Computed values

With r2SCAN+rVV10, we obtain for wurtzite GaN with B on 16.7% of the cation sites ((0001) film at 0% biaxial strain, one quasi-random Ga40B8N48 cell, single domain) (remark: this method missed its lab check; functionals disagree widely) a piezoelectric strain coefficient d33,f of a clamped thin film, normal to the film plane of -0.06 pm/V.
With GGA-PBEsol, we obtain for wurtzite Al0.75Sc0.25N with Y on 8.33% of the cation sites ((0001) film at -2% biaxial strain, one quasi-random Al32Sc12Y4N48 cell, single domain) (remark: the same calculation in r2SCAN+rVV10 missed its lab check) a piezoelectric strain coefficient d33,f of a clamped thin film, normal to the film plane of 8.17 pm/V.
Calculations on AlN (wurtzite), Ca content 16.7% and Ti content 16.7% of cation sites (single-domain (0001) epitaxial film, +1% biaxial strain, alloy modeled by one Al32Ca8Ti8N48 SQS) with r2SCAN+rVV10 (remark: this method missed its lab check) yield a piezoelectric strain coefficient d33,f of a clamped thin film, normal to the film plane of 7.57 pm/V.
With GGA-PBEsol, we obtain for lanthanum- and gadolinium-doped Pca2_1 ZrO2 with the two dopants on 6.25% and 6.25% of the cation sites respectively and 3.12% of the O sites vacant for charge compensation (stress-free, one Zr28La2Gd2O62 SQS, monodomain, 1 = long axis, 3 = polarization direction with fluorite as the nonpolar reference) (remark: not checked against measurements; the polar phase is strongly distorted; functionals disagree widely) a film piezoelectric modulus d33,f under substrate clamping, along c of 3.00 pm/V.
With r²SCAN, we obtain for polar orthorhombic (Pca21) ZrO2 with Sc on 6.25% of the cation sites and compensating vacancies on 1.56% of the O sites ((111) thin film under +3% epitaxial strain, equal biaxial, one Zr30Sc2O63 SQS supercell, single-domain, Cartesian 1 along the longest lattice vector of the polar cell, 3 along +P with fluorite as the zero of polarization) (remark: not checked against measurements; the polar phase is strongly distorted) a piezoelectric strain coefficient d33,f of a clamped thin film, normal to the film plane of 11.37 pm/V.
With r²SCAN, we obtain for polar Pca2₁ ZrO2 with cation-site fractions of 12.5% Y and 6.25% Mo (stress-free, one Zr26Y4Mo2O64 SQS, monodomain, 1 = long axis, 3 = polarization direction with fluorite as the nonpolar reference) (remark: not checked against measurements) a film piezoelectric modulus d33,f under substrate clamping, along c of -5.80 pm/V.
Calculations on polar orthorhombic (Pca21) ZrO2 with Ce on 12.5% of the cation sites ((111) film at -2% biaxial strain, one quasi-random Zr28Ce4O64 cell, single domain, axis 1 the long one and 3 along the polarization as counted from fluorite) with r²SCAN (remark: not checked against measurements) yield a piezoelectric strain coefficient d33,f of a clamped thin film, normal to the film plane of -5.51 pm/V.
With r2SCAN+rVV10, we obtain for AlN (wurtzite), Mg content 16.7% and Hf content 16.7% of cation sites (single-domain (0001) epitaxial film, +2% biaxial strain, alloy modeled by one Al32Mg8Hf8N48 SQS) (remark: this method missed its lab check) a piezoelectric strain coefficient d33,f of a clamped thin film, normal to the film plane of 17.39 pm/V.
Calculations on In-substituted wurtzite GaN (16.7% cation-site substitution) (single-domain (0001) epitaxial film, +1% biaxial strain, alloy modeled by one Ga40In8N48 SQS) with GGA-PBEsol (remark: the same calculation in r2SCAN+rVV10 missed its lab check) yield a piezoelectric strain coefficient d33,f of a clamped thin film, normal to the film plane of 2.95 pm/V.
With LDA, we obtain for polar orthorhombic (Pca21) ZrO2 with Y on 6.25% of the cation sites and compensating vacancies on 1.56% of the O sites ((001) thin film under +3% epitaxial strain, equal biaxial, one Zr30Y2O63 SQS supercell, single-domain, Cartesian 1 along the longest lattice vector of the polar cell, 3 along +P with fluorite as the zero of polarization) (remark: not checked against measurements) a piezoelectric strain coefficient d33,f of a clamped thin film, normal to the film plane of -7.64 pm/V.
Calculations on polar orthorhombic (Pca21) Hf0.5Zr0.5O2 with Be on 3.12% of the cation sites and compensating vacancies on 1.56% of the O sites ((001) thin film under 0% epitaxial strain, equal biaxial, one Zr16Hf15BeO63 SQS supercell, single-domain, Cartesian 1 along the longest lattice vector of the polar cell, 3 along +P with fluorite as the zero of polarization) with r2SCAN+rVV10 (remark: not checked against measurements) yield a piezoelectric strain coefficient d33,f of a clamped thin film, normal to the film plane of -3.67 pm/V.
With LDA, we obtain for B-substituted wurtzite AlN (8.33% cation-site substitution) (single-domain (0001) epitaxial film, +2% biaxial strain, alloy modeled by one Al44B4N48 SQS) (remark: the same calculation in r2SCAN+rVV10 missed its lab check) a piezoelectric strain coefficient d33,f of a clamped thin film, normal to the film plane of 6.40 pm/V.